HSE06 gives CsBiNb₂O₇ (Pmc2₁) a calculated min. direct gap of 4.11 eV, a calculated band gap including spin-orbit coupling of 3.99 eV, a calculated density of 6.16 g/cm3 and a signed distance to the hull of all other phases (positive above) of 0 meV/atom. linear response in PBEsol gives LuTe₃ (Cmcm) an electron-phonon coupling constant λ of 0.35.